Simulation summary

We ran RPBE on a nanosheet of ZrSe2 and found that its ionization potential is 5.63 eV.
When a slab model of the (100) surface of Na2CsBO3 (~9 Å thick, outermost O replaced by S) is calculated with RPBE, the ionization potential is 3.21 eV.
When Al3PAs2 (100) [I-4m2, #119] (9.9 Å slab) is calculated with RPBE, the ionization potential is 5.17 eV.
When a neutral V(S) center in a sheet of Al2SeS (36-site supercell) is calculated with PBEsol, the ionization potential is 5.63 eV.
When 2H-SiGe (10-10) (H-terminated 16.9 Å slab) is calculated with HSE06@PBE, the ionization potential is 4.64 eV.
We ran HSE06@PBE on matlockite-type SrFBr (100) [P4/nmm, #129] (4.2 Å slab) and found that its ionization potential is 7.91 eV.
We ran LDA on chalcopyrite GaAgSe2 (110) (4.2 Å slab) and found that its ionization potential is 6.20 eV.
When the (110) surface of clausthalite (PbSe) (11.0 Å slab) is calculated with PBE, the ionization potential is 4.46 eV.
We ran r2SCAN on a slab model of the (110) surface of K2SiF6 (~12 Å thick, outermost F replaced by H) and found that its ionization potential is 6.19 eV.
When a sheet of WTe2 is calculated with HSE06+D3(BJ)-ATM, the ionization potential is 4.98 eV.
We ran PBE+D4 on the (11-20) surface of TeO3 [R-3c] (7.6 Å film) and found that its ionization potential is 8.61 eV.
When a nanosheet of 3R-MoSe2 [R3m, #160] (4-layer slab) is calculated with TPSS (remark: doubtful), the ionization potential is 5.02 eV.
We ran PBE0@PBE on a nanosheet of Ga2Al2Te2SeS (remark: doubtful) and found that its ionization potential is 6.48 eV.
When the (110) surface of zinc-blende CdSe [F-43m] (6.5 Å film) is calculated with HSE06@PBE, the ionization potential is 6.17 eV. As measured, CdSe (phase not stated) has an ionisation energy of 6.62 eV (single crystal, (110) face, 1x1 surface).
We ran r2SCAN on a sheet of YInSSe2 (remark: doubtful) and found that its ionization potential is 7.24 eV.
We ran PBE on a nanosheet of GaS and found that its ionization potential is 6.22 eV.